Computed values

Q: What does MACE-MPA-0 (machine-learned potential) give for AgCo4MnTe2Se6 in R3m?
A: The formation energy is -0.28 eV per atom.

Task: estimate the PET-OMAD-S (machine-learned potential) result for Zr4Ru3Rh in Amm2.
Answer: formation energy -0.58 eV per atom

Q: What does PBEsol give for Pb2CdTe3 in #71?
A: The formation energy is -0.32 eV per atom.

Task: estimate the r2SCAN+D3(BJ) result for Ta2ZnBr6 in #12.
Answer: formation energy -0.95 eV per atom